orthorhombic MgNi6AsP3 [Amm2]; MACE-MPA-0 (machine-learned potential); modulus of rigidity (Hill average) 44.05 GPa; polycrystalline Young's modulus (Hill) 119.9 GPa; Γ-point frequency of the computational cell's topmost phonon branch 355.2 1/cm; alloy formation enthalpy from the P-6m2 parent compounds MgNi6As4 and MgNi6P4 -7.628 meV per atom; ν_H 0.361; aggregate compressional wave velocity V_P 5.498 km/s
tetragonal Hf4Fe2PdPtSb4 [I-4]; r²SCAN; modulus of rigidity (Hill average) 73.68 GPa; polycrystalline Young's modulus (Hill) 189.6 GPa; alloy formation enthalpy from the I-42d parent compounds Hf2FePtSb2 and Hf2FePdSb2 0.236 meV per atom; ν_H 0.287; aggregate compressional wave velocity V_P 4.674 km/s; isotropic aggregate V_S 2.555 km/s
triclinic LaNiCu2 [P-1]; MACE-MPA-0 (machine-learned potential) (remark: doubtful: it relaxed to a cell whose proportions differ from the given one's by over 8%); modulus of rigidity (Hill average) 21.11 GPa; polycrystalline Young's modulus (Hill) 57.74 GPa; ν_H 0.367; aggregate compressional wave velocity V_P 3.628 km/s; isotropic aggregate V_S 1.661 km/s; θ_D from the mean sound velocity 214.2 K
ZrCuGa [F-43m]; PET-OMAD-S (machine-learned potential); modulus of rigidity (Hill average) 56.19 GPa; polycrystalline Young's modulus (Hill) 144.9 GPa; stiffness matrix element C11 191.8 GPa; stiffness matrix element C12 76.55 GPa; stiffness matrix element C44 55.26 GPa; ν_H 0.290
Cu5O8 [F-43m]; MACE-MPA-0 (machine-learned potential); modulus of rigidity (Hill average) 28.69 GPa; polycrystalline Young's modulus (Hill) 79.60 GPa; stiffness matrix element C11 138.5 GPa; stiffness matrix element C12 107.4 GPa; stiffness matrix element C44 43.16 GPa; ν_H 0.387
cubic Cs3IrH6 [Fm-3m]; SevenNet-l3i5+D3(BJ) (machine-learned potential); modulus of rigidity (Hill average) 7.11 GPa; polycrystalline Young's modulus (Hill) 19.83 GPa; stiffness matrix element C11 36.32 GPa; stiffness matrix element C12 28.96 GPa; stiffness matrix element C44 11.02 GPa; ν_H 0.395
orthorhombic Ba2Cu2SO3 [Fmmm]; SevenNet-0 (machine-learned potential); modulus of rigidity (Hill average) 39.75 GPa; polycrystalline Young's modulus (Hill) 102.4 GPa; Γ-point frequency of the computational cell's topmost phonon branch 515.3 1/cm; ν_H 0.288; aggregate compressional wave velocity V_P 4.870 km/s; isotropic aggregate V_S 2.658 km/s
orthorhombic TaW2Mo [Immm]; EAM (force field); modulus of rigidity (Hill average) 121.3 GPa; polycrystalline Young's modulus (Hill) 314.7 GPa; ν_H 0.297; aggregate compressional wave velocity V_P 5.062 km/s; isotropic aggregate V_S 2.718 km/s; θ_D from the mean sound velocity 356.4 K
CaNi2O5 [Pmmn]; PET-OMat-S (machine-learned potential); modulus of rigidity (Hill average) 30.93 GPa; polycrystalline Young's modulus (Hill) 80.61 GPa; ν_H 0.303; aggregate compressional wave velocity V_P 5.494 km/s; isotropic aggregate V_S 2.919 km/s; θ_D from the mean sound velocity 407.0 K
HgZn3Se4 [Pmn21]; Stillinger-Weber (force field); modulus of rigidity (Hill average) 25.20 GPa; polycrystalline Young's modulus (Hill) 66.57 GPa; ν_H 0.321
tetragonal ordered Sr3In0.5Al0.5 [I4/mmm]; PET-OMat-S (machine-learned potential); modulus of rigidity (Hill average) 8.67 GPa; polycrystalline Young's modulus (Hill) 22.02 GPa; stiffness matrix element C11 29.35 GPa; stiffness matrix element C12 6.19 GPa; stiffness matrix element C13 13.13 GPa; stiffness matrix element C33 19.92 GPa
orthorhombic Al2NP [Pmc21]; PET-OMAD-S+D3(BJ) (machine-learned potential); modulus of rigidity (Hill average) 62.87 GPa; polycrystalline Young's modulus (Hill) 162.9 GPa; ν_H 0.295; theoretical Vickers hardness (H_v, empirical model) 9.494 GPa; aggregate compressional wave velocity V_P 8.710 km/s; isotropic aggregate V_S 4.696 km/s
orthorhombic CaLu2O4 [Cmcm]; MACE-MPA-0 (machine-learned potential); modulus of rigidity (Hill average) 60.10 GPa; polycrystalline Young's modulus (Hill) 156.5 GPa; ν_H 0.302; aggregate compressional wave velocity V_P 5.134 km/s; isotropic aggregate V_S 2.735 km/s; θ_D from the mean sound velocity 382.9 K
Zn3CdSi4As8 [C2]; PET-OMat-S (machine-learned potential); modulus of rigidity (Hill average) 38.92 GPa; polycrystalline Young's modulus (Hill) 97.13 GPa; Γ-point frequency of the computational cell's topmost phonon branch 386.5 1/cm; alloy formation enthalpy from the I-42d parent compounds ZnSiAs2 and CdSiAs2 8.317 meV per atom; ν_H 0.248; aggregate compressional wave velocity V_P 5.009 km/s
orthorhombic ordered Cs0.5Rb1.5CdSnTe4 [P222]; PET-MAD-S 1.6+D3(BJ) (machine-learned potential); modulus of rigidity (Hill average) 12.28 GPa; polycrystalline Young's modulus (Hill) 30.61 GPa; Γ-point frequency of the computational cell's topmost phonon branch 195.0 1/cm; alloy formation enthalpy from the I-42m parent compounds Rb2CdSnTe4 and Cs2CdSnTe4 2.163 meV per atom; ν_H 0.246; aggregate compressional wave velocity V_P 2.620 km/s
triclinic ordered IrI0.5Br2.5 [P1]; rVV10; modulus of rigidity (Hill average) 12.19 GPa; polycrystalline Young's modulus (Hill) 31.66 GPa; Γ-point frequency of the computational cell's topmost phonon branch 205.8 1/cm; alloy formation enthalpy from the C2/m parent compounds IrI3 and IrBr3 4.480 meV per atom; ν_H 0.299